Simulation summary

alpha-Al2O3 in R-3c, Ge on Al's site, charge -2, spin 1/2, about C3 symmetry, nucleus: Al with 6 O at 1.87 to 2.06 Å, 2.94 Å from the atom with the most spin
functional: PBEsol on HSE06 geometries
remark: this charge is never the stable one
e²qQ/h of ²⁷Al: 3.79 MHz
atomic spin population (Voronoi partitioning): 0.065 electrons